* Cd-substituted polar orthorhombic Hf0.5Zr0.5O2 with Cd on 3.12% of cation sites and 1.56% of the O sites vacant to compensate it, stress-free, one quasi-random Zr16Hf15CdO63 cell: r2SCAN+rVV10 density (ρ) 8.111 g cm⁻³, effective polar phonon frequency 306 cm⁻¹
* wurtzite Al0.67Sc0.33N with Ga on 8.33% of the cation sites, (0001) film at +3% biaxial strain, one quasi-random Al28Sc16Ga4N48 cell: r2SCAN+rVV10 density (ρ) 3.565 g cm⁻³, effective polar phonon frequency (⊥ c) 574 cm⁻¹, effective polar phonon frequency parallel to c 422 cm⁻¹
* ditungsten nitride (W2N) (I41/amd, no. 141), hydrogen atoms randomly occupying nitrogen lattice sites, 6.2 per 100 lattice sites, or 19% of the N sites: PBEsol D_calc 17.9 g cm⁻³, volume change relative to the perfect crystal with the same number of lattice sites (uncertainty at least 0.5 percentage points) -1.3 %
* P21/c Hf0.5Zr0.5O2 with 12.5% of the cations replaced by In and 12.5% by Nb, stress-free, one quasi-random Hf12Zr12In4Nb4O64 cell: r2SCAN+rVV10 density (ρ) 7.664 g cm⁻³, effective polar phonon frequency 336 cm⁻¹
* Y-doped tetragonal (P42/nmc) ZrO2 with Y on 6.25% of cation sites and compensating vacancies on 1.56% of O sites, clamped to the polar phase's (001) plane at -3% biaxial strain, in its own lowest orientation, one quasi-random Zr30Y2O63 cell: r2SCAN+rVV10 density (ρ) 6.174 g cm⁻³, effective polar phonon frequency 256 cm⁻¹
* wurtzite GaN co-doped with Ca (16.7% of cation sites) and Hf (16.7% of cation sites), stress-free, one quasi-random Ga32Ca8Hf8N48 cell: r2SCAN+rVV10 density (ρ) 6.274 g cm⁻³, effective polar phonon frequency (⊥ c) 494 cm⁻¹, effective polar phonon frequency parallel to c 429 cm⁻¹
* Y-substituted wurtzite Al0.67Sc0.33N (8.33% cation-site substitution), (0001) film at 0% biaxial strain, one quasi-random Al28Sc16Y4N48 cell: r2SCAN+rVV10 density (ρ) 3.598 g cm⁻³, effective polar phonon frequency (⊥ c) 581 cm⁻¹, effective polar phonon frequency parallel to c 462 cm⁻¹
* amorphous Rh80O20, melt-quenched: PBEsol (remark: a learned potential made the glass) mass density (ρm) 10.9 g cm⁻³
* Ce-doped m-ZrO2 (P21/c), 12.5 cat% Ce, clamped to the polar phase's (001) plane at -2% biaxial strain, in its own lowest orientation, one quasi-random Zr28Ce4O64 cell: r2SCAN+rVV10 (remark: the monoclinic phase is strongly distorted) density (ρ) 6.107 g cm⁻³, effective polar phonon frequency 330 cm⁻¹
* titanium trialuminide (Al3Ti) (I4/mmm, no. 139), site-exchange disorder, D022 structure, long-range order parameter 0.89, where 1 is ordered and 0 random: PBEsol D_calc 3.41 g cm⁻³, volume change relative to the perfect crystal with the same number of lattice sites (uncertainty at least 0.5 percentage points) 0.7 %
* tetragonal (P42/nmc) ZrO2 with Ge on 6.25% of the cation sites, clamped to the polar phase's (111) plane at -1% biaxial strain, in its own lowest orientation, one quasi-random Zr30Ge2O64 cell: r2SCAN+rVV10 density (ρ) 6.046 g cm⁻³, effective polar phonon frequency 211 cm⁻¹
* gadolinium-doped HfO2, monoclinic P21/c polymorph, 12.5% cation-site substitution, 3.12% of O sites vacant as compensation, clamped to the polar phase's (111) plane at +2% biaxial strain, in its own lowest orientation, one quasi-random Hf28Gd4O62 cell: r2SCAN+rVV10 density (ρ) 10.047 g cm⁻³, effective polar phonon frequency 328 cm⁻¹
* crystalline Pd(acac)2, molecular crystal, space group P21/c, 2 formula units per primitive cell: rev-vdW-DF2 mass per unit volume 1.912 g cm⁻³, cell edge length parallel to the unique axis 5.432 Å, lowest Γ-point optical phonon wavenumber 45 cm⁻¹
* Zn/O co-substituted wurtzite GaN (8.33% of cation sites Zn, 8.33% of anion sites O), stress-free, one quasi-random Ga44Zn4N44O4 cell: r2SCAN+rVV10 density (ρ) 6.107 g cm⁻³, effective polar phonon frequency (⊥ c) 534 cm⁻¹, effective polar phonon frequency parallel to c 512 cm⁻¹
* Cr-substituted wurtzite AlN (25% cation-site substitution), stress-free, one quasi-random Al36Cr12N48 cell: r2SCAN+rVV10 density (ρ) 3.694 g cm⁻³
* aluminum-doped HfO2, monoclinic P21/c polymorph, 6.25% cation-site substitution, 1.56% of O sites vacant as compensation, clamped to the polar phase's (111) plane at -2% biaxial strain, in its own lowest orientation, one quasi-random Hf30Al2O63 cell: r2SCAN+rVV10 (remark: the monoclinic phase is strongly distorted) density (ρ) 9.852 g cm⁻³, effective polar phonon frequency 311 cm⁻¹